Computed values

crystal; space group; method; result
Sr2MgSi2O7; P21/c; r2SCAN; "hole mass (at 10° from c) 3.7 m_e; hole mass (along b) 5.6 m_e; hole mass (at 10° from the normal to the bc plane) 18 m_e"
Ba2ScNpS6; P21/c, monoclinic; r2SCAN+rVV10; "hole mass (normal to the bc plane) 5.3 m_e; hole mass (along c) 6.9 m_e"